Calculated properties

TaFeLaCaO6 in #7; HSE06 hybrid DFT; largest magnitude of the magnetisation integrated over one Fe-centred atomic sphere 3.46 Bohr magnetons